{"compound": "La2CuZn", "space_group": "Pmm2", "method": "r2SCAN", "formation energy from the elements [eV per atom]": -0.2}
{"compound": "Mg2Cd5Te7", "space_group": "Imm2", "method": "OFR2", "remark": "doubtful: it includes the strain energy of another functional's geometry", "formation energy from the elements [eV per atom]": -0.6}